Computed values

[DFT-r2SCAN] TiPdPt6 (P4/mmm): unscreened plasma energy of free electrons = 5.42 eV, least unscreened plasma energy over polarisations = 5.12 eV, plasmonic quality −ε1/ε2 at 633 nm = 0.32, sunlight absorbed by an opaque piece = 30 %, daylight through a 10 nm film = 10 %, width of hyperbolic range = 0.00 eV
[DFT-r2SCAN] cubic RhNiScY (F-43m): mean Bader basin volume (Y) = 14.3 Å³, mean Bader basin volume (Sc) = 11.2 Å³, mean Bader basin volume (Ni) = 20.2 Å³, mean Bader basin volume (Rh) = 25.9 Å³
[r2SCAN+rVV10] triclinic C12H9ClMnN8 (P-1): nearest neighbours (C–H) = 1.08 Å, nearest neighbours (N–N) = 1.16 Å, nearest neighbours (C–N) = 1.29 Å, nearest neighbours (C–C) = 1.38 Å, nearest neighbours (C–Cl) = 1.74 Å, nearest neighbours (Mn–N) = 2.14 Å
[DFT-r2SCAN] tetragonal SnPd5La (P4/mmm): mean Bader basin volume (La) = 18.1 Å³, mean Bader basin volume (Pd) = 19.4 Å³, mean Bader basin volume (Sn) = 17.0 Å³